Calculations on orthorhombic CsAg7Bi8F32 (space group Immm, #71) with r²SCAN0 yield a ρ_calc of 7.07 g/cc and an energy above the convex hull of competing phases of 35 meV per atom.
Calculations on LaNb3O9 (space group Pnma) with r2SCAN yield a ρ_calc of 5.11 g/cc and a cohesion energy of 6.86 eV atom⁻¹.
Calculations on trigonal CaMgAsI (space group P3m1, #156) with r²SCAN+rVV10 yield a ρ_calc of 3.75 g/cc, an energy above the convex hull of competing phases of 72 meV per atom and a cohesion energy of 3.47 eV atom⁻¹.
With r²SCAN+rVV10, we obtain for rhombohedral ordered Hf0.5Ti1.5S3 (space group R-3, #148) a ρ_calc of 4.69 g/cc, an energy above the convex hull of competing phases of 27 meV per atom, a cohesion energy of 5.68 eV atom⁻¹ and an electronic DOS g(E_F) of 0.48 per eV per atom.
With r2SCAN, we obtain for trigonal Ti2GeO6 (space group P321, #150) a ρ_calc of 4.90 g/cc, an energy above the convex hull of competing phases of 31 meV per atom and a cohesion energy of 6.16 eV atom⁻¹.
Calculations on cubic Rb3LuF6 (space group Ia-3, #206) with r²SCAN+rVV10 yield a ρ_calc of 4.19 g/cc and a cohesion energy of 4.77 eV atom⁻¹.
With r2SCAN, we obtain for NbZn2Al (space group P42/mmc) a ρ_calc of 6.91 g/cc, an energy above the convex hull of competing phases of -26 meV per atom, a cohesion energy of 3.56 eV atom⁻¹ and an electronic DOS g(E_F) of 0.23 per eV per atom.
Calculations on monoclinic In2GaN3 (space group Cc, #9) with r2SCAN yield a ρ_calc of 6.72 g/cc, an energy above the convex hull of competing phases of 36 meV per atom and a cohesion energy of 3.92 eV atom⁻¹.